{"compound": "Hf3Pt4", "space_group": "R-3", "method": "r²SCAN", "volume-normalised absorption cross-section of a small spherical particle in water over 400–700 nm [μm²/μm³]": 15, "volume-normalised absorption cross-section of a small spherical particle in water over 700–1350 nm [μm²/μm³]": 5.2}